First-principles data

| Crystal | Case | Method | Remark | In 3d core-level binding energy shift relative to the In average in the defect-free film [eV] |
|---|---|---|---|---|
| InGaZnO4 (amorphous) | In atom (with a share of the trapped electrons; neighbours O at 2.08, 2.11, 2.12 and 2.63 Å; nearest metal In at 2.68 Å; 3.21 Å from the defect) at interstitial H (charge -1; as a hydroxyl; nearest metals Ga at 2.5 Å, Zn at 2.7 Å, In at 3.0 Å, In at 3.2 Å and Zn at 3.6 Å) | LAK ΔSCF on r2SCAN geometries | not checked against measurements; a learned potential made the glass; metals trap two of the electrons, and in HSE06 such forms are almost never as stable as charge +1; includes a lasting rearrangement of the glass; without the cell's charged background, about 0.2 eV higher per unit of positive charge | -0.43 |